Simulation summary

Compound, Space group, Method, Result, experiment
monoclinic C2F6, C2/m, HSE, computed bandgap 10.8 eV, -
trigonal Li7Mg2, P-3m1, r²SCAN, incompressibility 18 GPa, -
Mg2PbGeP4, I-4, "strained cells' levels (r2SCAN, without spin-orbit coupling)", CBM deformation potential E_def 1.1 eV, -
monoclinic Cd4SiSe6, Cc, HSE, computed direct band gap 1.79 eV, band gap = 1.95 eV (monoclinic)